When NiAl5 (I4/mcm) is calculated with SevenNet-l3i5 (machine-learned potential) (remark: without LO-TO splitting), the ω_max(Γ) is 411 1/cm.
When Lu2ZrRh intermetallic (No. 123) (using the Hf2ZrRh cell parameters) is calculated with PET-OMat-S (machine-learned potential) (remark: without LO-TO splitting), the ω_max(Γ) is 155 1/cm.
We ran PBEsol on the cesium aluminum chloride Cs2AlCl5 (No. 123) (remark: without LO-TO splitting) and found that its ω_max(Γ) is 381 1/cm.
We ran HSE06 on ZnCd3SSe2Te (No. 8) (under uniaxial strain of +2% in the [010] direction) (remark: without LO-TO splitting) and found that its ω_max(Γ) is 263 1/cm.